1. BaBr2F8 [I-4]: DFT-r2SCAN electron density of states mass 8.6 m_e, effective density of conduction states at 300 K 6.3e+20 per cm³, distance to the next conduction band 0.05 eV, hole density of states mass 31 m_e, effective density of valence states at 300 K 4.3e+21 per cm³, distance to the next valence band 0.00 eV
2. LiAlI4 [I-4]: r2SCAN+rVV10 electron density of states mass 0.87 m_e, effective density of conduction states at 300 K 2e+19 per cm³, distance to the next conduction band 0.64 eV, hole mass 2.8 m_e, hole density of states mass 4.4 m_e, effective density of valence states at 300 K 2.3e+20 per cm³
3. iron vanadate [C2/m, no. 12]: r2SCAN+U electron density of states mass 7.1 m_e, effective density of conduction states at 300 K 4.8e+20 per cm³, distance to the next conduction band of its spin 0.02 eV, hole mass 3.0 m_e, hole density of states mass 5.5 m_e, effective density of valence states at 300 K 3.2e+20 per cm³
4. La(SeO3)Cl [Pnma, no. 62]: DFT-r2SCAN electron density of states mass 13 m_e, effective density of conduction states at 300 K 1.2e+21 per cm³, distance to the next conduction band 0.00 eV, hole mass 12 m_e, hole density of states mass 18 m_e, effective density of valence states at 300 K 1.9e+21 per cm³
5. YAc(CN2)3 [R3, no. 146]: DFT-r2SCAN electron density of states mass 1.6 m_e, effective density of conduction states at 300 K 4.9e+19 per cm³, distance to the next conduction band 0.27 eV, hole mass 2.9 m_e, hole density of states mass 9.6 m_e, effective density of valence states at 300 K 7.5e+20 per cm³
6. Li2TaNbRu2Si2 [P-4m2]: DFT-r2SCAN electron density of states mass 0.36 m_e, effective density of conduction states at 300 K 5.3e+18 per cm³, distance to the next conduction band 0.11 eV, hole mass 0.65 m_e, hole density of states mass 1.4 m_e, effective density of valence states at 300 K 4.3e+19 per cm³
7. delafossite silver cobalt oxide [R-3m, no. 166]: r2SCAN+U electron density of states mass 2.3 m_e, effective density of conduction states at 300 K 8.9e+19 per cm³, distance to the next conduction band 1.61 eV, hole mass 2.5 m_e, hole density of states mass 13 m_e, effective density of valence states at 300 K 1.2e+21 per cm³
8. MgTcF6 [P-31c, no. 163]: DFT-r2SCAN electron density of states mass 30 m_e, effective density of conduction states at 300 K 4.1e+21 per cm³, distance to the next conduction band of its spin 0.00 eV, hole mass 50 m_e, hole density of states mass 35 m_e, effective density of valence states at 300 K 5.1e+21 per cm³
9. Sr5Sb3O [I4/mcm, no. 140]: r2SCAN+rVV10 electron density of states mass 4.5 m_e, effective density of conduction states at 300 K 2.4e+20 per cm³, distance to the next conduction band of its spin 0.00 eV, hole mass 0.64 m_e, hole density of states mass 1.3 m_e, effective density of valence states at 300 K 3.8e+19 per cm³
10. Na2Au2SeS [Amm2, no. 38]: DFT-r2SCAN electron density of states mass 1.3 m_e, effective density of conduction states at 300 K 3.6e+19 per cm³, distance to the next conduction band 0.04 eV, hole mass 0.82 m_e, hole density of states mass 1.6 m_e, effective density of valence states at 300 K 4.9e+19 per cm³
11. rubidium metatitanate [Cmcm, no. 63]: DFT-r2SCAN electron density of states mass 2.3 m_e, effective density of conduction states at 300 K 9e+19 per cm³, distance to the next conduction band 0.60 eV, hole mass 3.7 m_e, hole density of states mass 9.6 m_e, effective density of valence states at 300 K 7.5e+20 per cm³
12. NaSr2LaS4 [P2/m, no. 10]: r2SCAN+rVV10 electron density of states mass 0.74 m_e, effective density of conduction states at 300 K 1.6e+19 per cm³, distance to the next conduction band 1.57 eV, hole mass 1.5 m_e, hole density of states mass 3.0 m_e, effective density of valence states at 300 K 1.3e+20 per cm³
13. RbNaTe [P4/nmm, no. 129]: r2SCAN+rVV10 electron density of states mass 0.24 m_e, effective density of conduction states at 300 K 3e+18 per cm³, distance to the next conduction band 0.90 eV, hole mass 1.6 m_e, hole density of states mass 3.9 m_e, effective density of valence states at 300 K 2e+20 per cm³
14. Ag2Hg2US6 [C2/m, no. 12]: r2SCAN+rVV10 electron density of states mass 22 m_e, effective density of conduction states at 300 K 2.7e+21 per cm³, distance to the next conduction band 0.07 eV, hole mass 0.87 m_e, hole density of states mass 1.3 m_e, effective density of valence states at 300 K 3.8e+19 per cm³
15. Na2TlBiSe4 [P2/m, no. 10]: r2SCAN+rVV10 electron density of states mass 0.41 m_e, effective density of conduction states at 300 K 6.5e+18 per cm³, distance to the next conduction band 2.02 eV, hole mass 0.85 m_e, hole density of states mass 2.4 m_e, effective density of valence states at 300 K 9.1e+19 per cm³
16. C16H22Ce2O14P4 [P-1, no. 2]: r2SCAN+rVV10 electron density of states mass 16 m_e, effective density of conduction states at 300 K 1.6e+21 per cm³, distance to the next conduction band of its spin 0.04 eV, distance to the conduction bottom of the other spin 0.40 eV, hole density of states mass 23 m_e, effective density of valence states at 300 K 2.7e+21 per cm³
17. C10H13N2O7Re [P-1, no. 2]: r2SCAN+rVV10 electron density of states mass 8.8 m_e, effective density of conduction states at 300 K 6.5e+20 per cm³, distance to the next conduction band 0.05 eV, hole mass 13 m_e, hole density of states mass 11 m_e, effective density of valence states at 300 K 8.6e+20 per cm³
18. Mg2VWO6 [P1, no. 1]: r2SCAN+U electron density of states mass 1.7 m_e, effective density of conduction states at 300 K 5.4e+19 per cm³, distance to the next conduction band of its spin 0.48 eV, distance to the conduction bottom of the other spin 0.82 eV, hole mass 2.8 m_e, hole density of states mass 2.9 m_e
19. KSrScSi2O7 [P2_1/c, no. 14]: DFT-r2SCAN electron density of states mass 1.7 m_e, effective density of conduction states at 300 K 5.8e+19 per cm³, distance to the next conduction band 0.02 eV, hole mass 2.5 m_e, hole density of states mass 2.4 m_e, effective density of valence states at 300 K 9.4e+19 per cm³
20. bismuth oxide [R-3c, no. 167]: DFT-r2SCAN electron density of states mass 4.5 m_e, effective density of conduction states at 300 K 2.4e+20 per cm³, distance to the next conduction band 0.06 eV, hole mass 1.2 m_e, hole density of states mass 1.5 m_e, effective density of valence states at 300 K 4.6e+19 per cm³
21. lithium iron(II) chloride [Imma, no. 74]: r2SCAN+U electron density of states mass 12 m_e, effective density of conduction states at 300 K 1.1e+21 per cm³, distance to the next conduction band of its spin 0.00 eV, hole mass 23 m_e, hole density of states mass 20 m_e, effective density of valence states at 300 K 2.2e+21 per cm³
22. Tl2CuAsO4 [P2_1, no. 4]: DFT-r2SCAN electron density of states mass 1.4 m_e, effective density of conduction states at 300 K 4.1e+19 per cm³, distance to the next conduction band 0.04 eV, hole mass 3.7 m_e, hole density of states mass 5.8 m_e, effective density of valence states at 300 K 3.5e+20 per cm³
23. CsCuZnTe2 [Cmme, no. 67]: r2SCAN+rVV10 electron density of states mass 0.95 m_e, effective density of conduction states at 300 K 2.3e+19 per cm³, distance to the next conduction band 0.30 eV, hole mass 0.97 m_e, hole density of states mass 0.96 m_e, effective density of valence states at 300 K 2.4e+19 per cm³
24. K2HfSi3O9 [P6_3/m, no. 176]: DFT-r2SCAN electron density of states mass 0.49 m_e, effective density of conduction states at 300 K 8.5e+18 per cm³, distance to the next conduction band 0.92 eV, hole mass 6.2 m_e, hole density of states mass 11 m_e, effective density of valence states at 300 K 9.2e+20 per cm³